First-principles data

Compound, Space group, Case, Method, ΔEf(q = 0) with the Fermi energy at the VBM [eV], ΔEf(q = -1) with the Fermi energy at the VBM [eV], ΔEf(q = -2) with the Fermi energy at the VBM [eV]
α-beryllium iodide, Ibam, "Mg_Be center, assuming phase equilibrium with the bulk decomposition products", r2SCAN+rVV10 with HSE06 band edges, 0.42, 5.41, 10.55